{"compound": "La₆AsP₂Se₃", "space_group": "C2/m, no. 12", "method": "r²SCAN+rVV10", "shear modulus [GPa]": 42.8, "Young's modulus [GPa]": 108, "Poisson ratio": 0.26, "density [g/cm³]": 5.93, "hydrostatic bulk modulus [GPa]": 75.6, "universal anisotropy index": 1.4}
{"compound": "ZrMnBr₆", "space_group": "P3̄1c, no. 163", "method": "r²SCAN+U+rVV10", "hole mass (in the ab plane) [m_e]": 6.3, "hole mass (along c) [m_e]": 46}